Computed values

OrbMol (a learned potential, on PBE0 structures) gives the insertion of CFCl into the H$_{3}$Si–SiH$_{3}$ bond an insertion barrier height of 30.48 kJ mol⁻¹, a net energy change from reactants to products of -257.61 kJ mol⁻¹ and a singlet-to-triplet excitation energy of the inserting species of 155.44 kJ mol⁻¹.

LDA (SIESTA, unrelaxed, minimal basis) gives a (11-24) grain boundary in Ru with a vacancy at the tight site a grain boundary specific resistivity of 0.5549 fΩ m².